Formula; Space group; Method; Formation energy per atom [eV/atom]
KMnP; P4/nmm, tetragonal; r2SCAN meta-GGA; -0.70
CoNbTe₂; Cmce, orthorhombic; r2SCAN+rVV10; -0.37
LiBaP; P63/mmc; r2SCAN+rVV10; -1.11
Ir₂FeAl; Fm3̄m, cubic; r2SCAN meta-GGA; -0.61